Computed values

## amorphous LaAlO3, one Ne atom, at one cell's lowest site, centred 2.54 Å from the nearest atom of the undisturbed glass, closest contact Ne to O 2.65 Å
rev-vdW-DF2 on r2SCAN+rVV10 geometries results
remark: not checked against measurements; a learned potential made the glass
E_sol (vs. free gas, < 0 if bound): 0.27 eV

## amorphous oxide with a metal composition of In:Ga:Zn = 10:1:1, O atom (bonded to 4 In; 3.48 Å from the defect) at interstitial H (charge +1; as a hydroxyl; nearest metals In at 2.7 Å, In at 2.7 Å, In at 2.7 Å, In at 3.2 Å and In at 3.2 Å)
r2SCAN results
remark: such values missed their lab check; a learned potential made the glass; the structure isn't a minimum in HSE06
nuclear quadrupole coupling constant C_Q of ¹⁷O: 2.53 MHz
EFG asymmetry parameter η: 0.45

## OH-terminated α-cristobalite SiO2(101) with 4.9 single Si-OH groups per nm², band of the Si-O stretch of O bonded to Hf and Si (mixed with the Hf-O stretch of O bonded to Hf and Si; one mode per cell) at the reacting site after the step O-HfCl3* + H2O2 → O-HfCl2(OOH)* + HCl (earlier: HfCl4 binds at O-H and loses Cl as HCl), simulation cell of 1.6 nm²
rev-vdW-DF2 results
remark: not checked against measurements; the product may have lower forms
IIR per cell (E ⊥ surface): 340 km/mol

## HfO2 (space group Pca21), Mg on Hf's site next to a vacancy of O, charge +1, spin 1/2, on the O site with 3 Hf at a mean 2.10 Å, about C1 symmetry, nucleus: O with 3 Hf at 2.04 to 2.23 Å, 2.56 Å from the atom with the most spin
r2SCAN on HSE06 geometries results
remark: this charge is never the stable one; the electron may be partly the host's own; in a test radical the isotropic part was over 25% off the all-electron value
Fermi contact hyperfine coupling a_iso of ¹⁷O: -19.7 MHz
¹⁷O anisotropic hfi parameter (A∥ − a)/2: -17.8 MHz

## Si-I, sulfur-fluorine pair (S_{Si}–F_{i}), charge 0, C1 but nearly Cs symmetry, atom: the defect's F, with 1 Si as neighbours
r2SCAN results
remark: a nearby empty level may soften the modes too much
Einstein frequency along the stiffest axis (all other atoms fixed): 675 cm^-1
Einstein wavenumber along the intermediate principal axis (all other atoms fixed): 127 cm^-1
single-atom vibrational frequency in the softest direction with all other atoms frozen: 111 cm^-1

## amorphous In-Zn oxide (In:Zn = 1:2), In atom (bonded to 6 O; 3.61 Å from the defect) at an O vacancy holding one H (charge -1; as H on metal; the missing O was bonded to 4 Zn; nearest metals Zn at 1.7 Å, Zn at 1.7 Å, Zn at 1.9 Å, Zn at 2.3 Å and Zn at 3.2 Å)
r2SCAN results
remark: not checked against measurements; a learned potential made the glass; it may ionize in a larger cell; metals trap two of the electrons, and in HSE06 such forms are almost never as stable as charge +1; without the cell's charged background, about 0.2 eV higher per unit of positive charge; with the core hole its sign may differ
In 1s BE shift (initial state only) vs. mean In BE of the defect-free film: 0.00 eV
initial-state In 1s core-level binding energy shift relative to the same atom in the defect-free structure: 0.18 eV

## amorphous ternary oxide containing gallium and zinc in a mole ratio of 2 to 1, Ga atom (neighbours O at 1.90, 1.91, 1.94, 1.94 and 1.94 Å; nearest metal Ga at 2.88 Å; 2.41 Å from the defect) at interstitial H (charge +1; as a hydroxyl; nearest metals Zn at 2.3 Å, Ga at 2.4 Å, Ga at 2.9 Å, Zn at 3.0 Å and Ga at 3.1 Å)
LAK ΔSCF on r2SCAN geometries results
remark: not checked against measurements; a learned potential made the glass; includes a lasting rearrangement of the glass; without the cell's charged background, about 0.2 eV higher per unit of positive charge
Ga 2p BE shift vs. mean Ga BE of the defect-free film: 0.12 eV

## amorphous Ga-Zn oxide (Ga:Zn = 1:1), O atom (neighbours Ga at 1.93 Å (which has 4 O), Ga at 1.94 Å (4 O), Ga at 1.97 Å (4 O), Zn at 2.20 Å (4 O); 1.89 Å from the defect) at an O vacancy (charge +2; the missing O was bonded to 2 Ga and 1 Zn; nearest metals Ga at 1.7 Å, Ga at 2.0 Å, Zn at 2.3 Å, Ga at 2.6 Å and Ga at 2.7 Å)
LAK ΔSCF on r2SCAN geometries results
remark: not checked against measurements; a learned potential made the glass; without the cell's charged background, about 0.2 eV higher per unit of positive charge
O 1s BE shift vs. mean O BE of the defect-free film: 1.08 eV

## reaction RhCp(CO)* → Rh(Cp)* + CO* on Rh(100)
optB88-vdW//rev-vdW-DF2 results
remark: the same calculation in rev-vdW-DF2 missed its lab check; a ligand is bound by another atom than usual; an adsorbate's ring lies on the surface, and has nearly left its metal
intrinsic activation energy of the surface step, from the adsorbed reactant: 0.05 eV

## In vacancy near the HfO2/InAs(001) interface with In termination, 6.7 Å into the InAs from interface 2, the lower cation-terminated (001) face of InAs against HfO2, at a site bonded to 4 As
HSE06 results
remark: one site in one model; the defect moves or rebonds away from this site; this method missed its lab check; includes rebonding
1D configuration coordinate offset ΔQ, charge states +3/+1: 35.1 amu^½ Å

## amorphous In3GaZn2O8 capped with amorphous Al2O3, O atom (bonded to 2 Al at 1.93 to 1.98 Å, 1 Zn at 1.98 Å and 1 In at 2.18 Å; 3.0 Å from the defect's centre; 0.5 Å into the amorphous In3GaZn2O8 from the interface) at an In vacancy with added H (charge -2; 2.3 Å into the amorphous In3GaZn2O8 from the interface) in a stack
r2SCAN ΔSCF on HSE06 geometries results
remark: atoms' shifts narrowly missed their lab check; one small model of the interface; includes a wider rearrangement of the stack; atoms move off their sites
O 1s binding energy shift relative to the average inside the defect-free amorphous In3GaZn2O8: -0.55 eV

## gaseous Se(OH)(OtBu), name: (tert-butoxo)(hydroxo)selenium
G0W0@ωB97X-D3(BJ)//ωB97X-D3(BJ) results
binding energy of occupied level 13, counted from the highest, with levels of like energy grouped: 16.9 eV
binding energy of occupied level 14, counted from the highest, with levels of like energy grouped: 18.5 eV

## rutile (TiO2), arsenic interstitial (As_{i})
r2SCAN with HSE06 band edges results
remark: a lower state may be missing; a further charge may be stable
minimum stable charge state: 2 e

## antipolar Pbca phase of Hf0.5Zr0.5O2 with uncompensated oxygen vacancies at 1.56% of the oxygen sites, polar-phase (111) in-plane lattice, ε∥ = +2%, this phase in its lowest-energy epitaxial orientation, single quasirandom Hf16Zr16O63 supercell
r2SCAN results
remark: not checked against measurements
relative energy with respect to the ferroelectric Pca2_1 film: -3.9 meV per formula unit

## ferroelectric Pca2_1 Hf0.5Zr0.5O2(001) film sandwiched between Ti-terminated TiN(111) electrodes under short-circuit conditions, 8 cation planes thick, ordered alloy, rock-salt TiN strained to fit the film, abrupt single-domain model, polarization counted from cubic fluorite, polarized from bottom to top, with one added H atom between cation planes 6 and 7 from the bottom, one per 79 Å², neutral cell
PBEsol with a finer k-mesh on r2SCAN+rVV10 geometries results
remark: not checked against measurements; the film became distorted at an interface
added-H formation energy with H2 at 0 K as reference, no corrections: -0.15 eV

## Re (space group P63/mmc), nitrogen interstitial (N_{i}), in equilibrium with N2 at 1 bar, compound phases excluded
RPBE on rescaled r2SCAN geometries results
remark: the same calculation in r2SCAN missed its lab check on heats of solution
log10 of the nitrogen solubility (atoms per host atom) at 100 °C: -14.2
log10 of the nitrogen solubility (atoms per host atom) at 400 °C: -9.9
log10 of the nitrogen solubility (atoms per host atom) at 800 °C: -7.9

## O-deficient, Ho-doped monoclinic HfO2 (P21/c), 6.25% of cation sites holding Ho and 1.56% of O sites empty for charge neutrality, stress-free, Hf30Ho2O63 SQS supercell, one configuration
HSE06 results
remark: not checked against measurements
min(apc, bpc, cpc): 5.160 Å
bpc (apc ≤ bpc ≤ cpc): 5.185 Å
longest pseudocubic lattice parameter: 5.324 Å

## aqueous [Mg(H3SiO4)(OH)(H2O)4], octahedral, singlet, ligand bound by 1 O, protonated at O ×3; ligand, in any protonation state: silicate
B3LYP-D4/C-PCM with no outer waters results
harmonic frequency of the highest-energy normal mode: 3840 cm^-1

## adsorbate-free Mo (110) facet, surface Mo atom (bonded to 10 Mo, and to N, C and Co of the adsorbate; 0.2 Å above the adsorbate-free surface's top heavy atom; one of 2 alike) beside intact adsorbed Co(CO)3(NO), θ = 0.89 nm⁻²
PBEsol ΔSCF on r2SCAN+rVV10 geometries results
remark: its lab check passed, but had no case like this
Mo 3d5/2 core-level binding energy relative to EF (calibrated against one experimental peak): 227.97 eV
binding energy offset of the molybdenum 3d5/2 photoemission peak from the substrate's own peak: 0.07 eV

## the aqueous conversion of [La(H3SiO4)(OH)(H2O)6]⁺ (square antiprismatic, singlet, ligand bound by 1 O, protonated at O ×3) to [La(H3SiO4)(OH)(H2O)5]⁺ (capped trigonal prismatic, singlet, ligand bound by 1 O, protonated at O ×3), balanced by liquid water; ligand, in any protonation state: silicate
LC-ωPBE-D3(BJ)/SMD//B3LYP-D4 with no outer waters results
remark: not checked against measurements
ΔG°(25 °C): 2.8 kJ/mol

## SiH2Cl2* → SiHCl2* + H* on the Ni-terminated (100) surface of δ-Ni2Si (b < a < c setting) with 5.7 CO/nm² preadsorbed, A = 1.05 nm²
rev-vdW-DF2 results
remark: not checked against measurements; the layer rearranges into a higher form than its reference, and a lower one may exist; an adsorbed state may be short-lived
reaction energy relative to isolated adsorbed species, without coadsorbate interactions: -0.04 eV

## interstitial H near the a-La2O3/a-SiO2 interface, 5.5 Å from interface 1 in a-La2O3, coordinated by 1 La and 1 O in the +2 charge state and by 4 La in the -1 charge state
HSE06 results
remark: one site in one model; the H stays a proton, with its electrons on the stack's own atoms; this method missed its lab check
139La isotropic hyperfine interaction at the main spin-bearing atom, charge state 0: 512.1 MHz

## β-Si3N4(0001) with 6.0 NH2 and 6.0 NH per nm², band of the Si-N stretch of NH2 bonded to Si (mixed with the motion of the slab's own bonds; 5 modes per cell) at the reacting site before the step N-H* + Hf(NMe2)4 → N-Hf(NMe2)3* + HNMe2, 1.5 nm² cell
PBEsol results
remark: not checked against measurements; rough, from few k-points
IIR per cell (in-plane, x + y): 430 km/mol

## tetragonal GeO2, substitutional nitrogen on the oxygen site (N_{O}), M_tot = 0 μ_B at q = +5, M_tot = 1 μ_B at q = +4, metastable state at q = +5
HSE06 results
remark: it has rearranged away from the named sites; the same atoms are lower as another defect; an unsure charge correction; such values missed their lab check
reorganization energy in charge state +5, from the optimized geometry of charge state +4: 1.55 eV
Huang–Rhys factor S for relaxation in charge state +5 from the geometry of charge state +4: 35
ħΩ (charge +5, +5/+4 configuration coordinate): 39 meV
reorganization energy in charge state +4, from the optimized geometry of charge state +5: 1.70 eV
Huang–Rhys factor S for relaxation in charge state +4 from the geometry of charge state +5: 37
ħΩ (charge +4, +5/+4 configuration coordinate): 41 meV

## GaN(0001), with OH on three in four of the top Ga atoms and H2O on the rest, reaction O-H* + Ti(NMe2)4 → O-Ti(NMe2)3* + HNMe2 (first ligand exchange), 1.05 nm² cell
r2SCAN+rVV10 results
remark: the polar slab has an unscreened field
zero-point vibrational energy (ZPVE) correction to the adsorption energy of the reactant before it reacts: -0.01 eV

## amorphous ternary oxide containing indium and gallium in a mole ratio of 1 to 2, O atom (bonded to 2 In and 1 Ga; 2.89 Å from the defect) at an O vacancy holding two H (charge +2; as one H on metal and a hydroxyl; the missing O was bonded to 3 Ga; nearest metals Ga at 1.8 Å, Ga at 2.3 Å, Ga at 2.7 Å, Ga at 3.0 Å and Ga at 3.0 Å)
HSE06 on r2SCAN geometries results
remark: such values missed their lab check; a learned potential made the glass; the sign means little, as η is near 1
nuclear quadrupole coupling constant C_Q of ¹⁷O: 4.78 MHz

## hafnon (HfSiO4), substitutional sodium on the silicon site (Na_{Si})
HSE06 results
remark: a further charge may be stable
upper limit of the stable charge-state range: 3 e
minimum stable charge state: -3 e

## P21/c monoclinic phase of ZrO2 with Sc dopants on 12.5% of cation sites and Mo co-dopants on 6.25%, stress-free, Zr26Sc4Mo2O64 SQS supercell, one configuration
HSE06 results
average clamped static dielectric constant: 20.9
lowest eigenvalue of the clamped static dielectric tensor: 16.6
intermediate principal clamped static permittivity ε^S: 21.6
largest eigenvalue of the static dielectric tensor at fixed strain: 24.4

## an α-In2Se3-type monolayer of In2S2Se (S-In-S-In-Se from the bottom), relaxed from a polar start, fourfold metal below and sixfold above
HSE06 on r2SCAN+rVV10 geometries results
remark: not checked against measurements; another form is lower than the polar one
E_VBM(Γ) − E_vac (top side): -6.860 eV
E_CBM(Γ) − E_vac (top side): -5.581 eV

## transition state of the gas-phase oxidative addition Ir(Me-amd)(CO) + CH3CH2I → Ir(Me-amd)(C2H5)I(CO), singlet path; Me-amd: N,N'-dimethylacetamidinate
ωB97X-D3(BJ) results
imaginary-mode wavenumber (magnitude): 343 cm^-1
Hirshfeld charge of the first reactant fragment: -0.15 e

## zinc blende InAs, substitutional vanadium on the indium site, defect conc. 1E20/cm³, zero charge, 2 unpaired e⁻
HSE06 (partly with r2SCAN force constants) + T-matrix and Boltzmann transport results
remark: the same calculation in r2SCAN missed its lab check; leaves out scattering by the defect's spin or reorientation
relative decrease in lattice thermal conductivity κL at 300 K: 26 %
Δ(1/κ) at 300 K: 13 m K/kW

## Hf0.5Zr0.5O2:Ba (Pca2₁, 3.12% cation-site substitution, 1.56% of O sites vacant for charge balance), (111) epitaxial film, biaxial strain of +1%, alloy modelled by one Zr16Hf15BaO63 SQS, spatially uniform switching where the spacer layers turn polar and the polar layers turn into spacers
HSE06 on r2SCAN+rVV10 geometries results
remark: not checked against measurements; the band's highest image may be no saddle; may be too low, as this method's own top may lie elsewhere; another path to the same state is lower
polarisation switching barrier: 47.0 meV per formula unit